Calculated properties

melt-quenched amorphous Hf₀.₈₅Lu₀.₀₉Sr₀.₀₆O₁.₈₉₅; r²SCAN+rVV10 (remark: a learned potential made the glass); density: 9.091 g cm⁻³; elastic modulus: 138 GPa; average cation coordination number: 6.36; average nearest-neighbor bond length: 2.150 Å; formation energy E_f: -3.73 eV per atom
melt-quenched amorphous BSiOxNy (B:Si = 50:50, O:N = 50:50); r²SCAN with HSE06's shift (remark: a learned potential made the glass); calculated Tauc gap energy E_T: 4.97 eV; refractive index at a wavelength of 633 nm: 1.707
melt-quenched amorphous Ge₀.₁Te₀.₇₅Se₀.₁₅; r²SCAN with HSE06's shift (remark: a learned potential made the glass; this method failed a lab check: Tauc gap, between like materials); calculated Tauc gap energy E_T: 0.650 eV
melt-quenched amorphous SiBAlOxNy (Si:B:Al = 40:36:24, O:N = 70:30); r²SCAN with HSE06's shift (remark: a learned potential made the glass); calculated Tauc gap energy E_T: 5.46 eV; refractive index at a wavelength of 633 nm: 1.676
amorphous As50Sn15Te35; r²SCAN+rVV10 (remark: a learned potential made the glass); density: 5.542 g cm⁻³; elastic modulus: 24.3 GPa; average atomic coordination: 2.90; average nearest-neighbor bond length: 2.710 Å; formation energy E_f: 0.0441 eV per atom
amorphous Si78B22 oxide; r²SCAN+rVV10 (remark: a learned potential made the glass); density: 2.144 g cm⁻³; elastic modulus: 54.5 GPa; average cation coordination number: 3.77; average nearest-neighbor bond length: 1.575 Å; formation energy E_f: -2.88 eV per atom
melt-quenched amorphous Si-H-N (30 at.% H and 6 at.% N, balance Si, 2.162 g/cm3); r²SCAN (remark: a learned potential made the glass); DC dielectric constant: 12.3
amorphous Al70Si25B5 oxide; r²SCAN+rVV10 (remark: a learned potential made the glass); density: 2.940 g cm⁻³; elastic modulus: 136 GPa; average cation coordination number: 4.35; average nearest-neighbor bond length: 1.755 Å; formation energy E_f: -3.09 eV per atom
melt-quenched amorphous H-Si-C (35 at.% Si and 30 at.% C, balance H, 2.378 g/cm3); r²SCAN (remark: a learned potential made the glass); DC dielectric constant: 8.67
melt-quenched amorphous Ge₀.₀₆As₀.₄₄Te₀.₃₇S₀.₁₃; r²SCAN+rVV10 (remark: a learned potential made the glass); density: 4.872 g cm⁻³; elastic modulus: 20.6 GPa; average atomic coordination: 2.59; average nearest-neighbor bond length: 2.545 Å; formation energy E_f: 0.0548 eV per atom
melt-quenched amorphous Ge₀.₃₇Se₀.₆₃; r²SCAN with HSE06's shift (remark: a learned potential made the glass; this method failed a lab check: Tauc gap, between like materials); calculated Tauc gap energy E_T: 1.34 eV
amorphous Sb45Ge16Se21S18; r²SCAN with HSE06's shift (remark: a learned potential made the glass); refractive index at a wavelength of 1550 nm: 4.440
melt-quenched amorphous Si₀.₁₇Te₀.₈₃; r²SCAN+rVV10 (remark: a learned potential made the glass); density: 5.056 g cm⁻³; elastic modulus: 16.8 GPa; average atomic coordination: 2.41; average nearest-neighbor bond length: 2.661 Å; formation energy E_f: 0.0630 eV per atom
amorphous Al40.5Y36Si14.5Ti9 oxide; HSE06 (remark: a learned potential made the glass); calculated E_g (with band tails): 4.63 eV
melt-quenched amorphous Ge₀.₁₅Te₀.₃₅S₀.₅; r²SCAN with HSE06's shift (remark: a learned potential made the glass); refractive index at a wavelength of 1550 nm: 3.147
amorphous Ta60Nb23La17 oxide; r²SCAN (remark: a learned potential made the glass); DC dielectric constant: 19.3